[B3LYP-D4/C-PCM with 12 explicit outer waters] [TeO(C3H2O4)(OH)4]²⁻(aq), octahedral, singlet, ligand bound by 1 carboxyl O; ligand, in any protonation state: malonate: average distance from tellurium to the coordinated carboxyl oxygen = 2.120 angstrom, mean Te–O(oxido) bond length = 1.869 angstrom, mean Te–O(hydroxido) bond length = 1.977 angstrom, number of solute–H···OH₂ hydrogen bonds to the outer waters = 2, number of hydrogen bonds accepted from outer-sphere water molecules = 10